Q: What does GGA-PBEsol give for YNi3Cu2 [P6/mmm] (+1.5% biaxial strain in the (0001) plane) (remark: without LO-TO splitting)?
A: The top zone-centre optical mode is 320 cm⁻¹.